First-principles data

Within PET-MAD-S 1.6 (machine-learned potential), the (100) facet of BaAg2Zn2 in I4/mmm, #139 (7.1 Å film) is found to have an E_surf of 0.67 J/m^2.

Within rVV10, the (110) facet of aluminum monoxycarbide in I-42d, #122 (6.2 Å film) (remark: doubtful: it includes the strain energy of another functional's geometry) is found to have an E_surf of 1.89 J/m^2.

Within HSE06, the (100) surface of Mo3IrPt2 in P2/m (4.9 Å film) (remark: doubtful: it includes the strain energy of another functional's geometry) is found to have an E_surf of 2.53 J/m^2.

The (11-20) facet of CoCu2Al in R3m, #160 (6.5 Å film) was studied in EAM (force field), where its E_surf equals 1.64 J/m^2.

The (10-10) surface of VMoSi in P-62m (5.7 Å film) was studied in LDA (remark: doubtful: it includes the strain energy of another functional's geometry), where its E_surf equals 2.98 J/m^2.

Within LDA, the (010) facet of Pb4SnS4Se in Cm, #8 (4.2 Å film) (remark: doubtful: it includes the strain energy of another functional's geometry) is found to have an E_surf of 0.39 J/m^2.

Within HSE12s, the (11-20) facet of BaYPt2P2 in P-3m1, #164 (10.3 Å film) (remark: doubtful: it includes the strain energy of another functional's geometry) is found to have an E_surf of 1.17 J/m^2.

Within r2SCAN, the (010) surface of La6PSb5 in C2/m (13.5 Å film) is found to have an E_surf of 0.97 J/m^2.

Within r²SCAN+rVV10, the (11-20) facet of PbSnSSe in R3m, #160 (4.2 Å film) (remark: doubtful: the cells may differ in a second way, such as a distortion that only some of them made, so their differences needn't come from the stated change) is found to have an E_surf of 0.28 J/m^2.

Within PET-OMat-S (machine-learned potential), the (010) surface of CoNiB in Fdd2 (6.9 Å film) is found to have an E_surf of 2.30 J/m^2.

The (10-11) surface of ilmenite-type MgGeO3 in R-3 (16.4 Å film) was studied in MACE-MPA-0 (machine-learned potential), where its E_surf equals 1.52 J/m^2.

Within r²SCAN+rVV10, the (110) facet of KBaHgSb in F-43m, #216 (14.4 Å film) is found to have an E_surf of 0.49 J/m^2.